Q: What does r2SCAN ΔSCF give for C on O's site next to Nb on Zr's site in monoclinic ZrO2 (P21/c) (charge +3, on the O site with 3 Zr at 2.05 to 2.16 Å, atom: Nb with 6 O at 1.96 to 2.29 Å and 1 C at 2.03 Å, part of the defect) (remark: such values missed their lab check, which had only other elements)?
A: The Nb 3d BE shift referenced to the niobium-on-zirconium defect with charge +1 is -0.57 eV, the Nb 3d BE shift due to initial-state effects, relative to the Nb-on-Zr defect at q = +1 is -0.53 eV and the Nb 3d XPS shift due to final-state effects (referenced to niobium substituting for zirconium in the +1 charge state) is -0.04 eV.

Task: estimate the HSE06 ΔSCF on r2SCAN geometries result for a Nb_Mo-F_S pair in 2H-MoS2 (2H polytype, at the measured lattice, charge 0, atom: Nb with 1 F at 2.22 Å and 5 S at 2.42 to 2.43 Å, part of the defect) (remark: such values missed their lab check, which had only other elements).
Answer: Nb 3d BE shift referenced to the niobium-on-molybdenum defect with charge -1 0.82 eV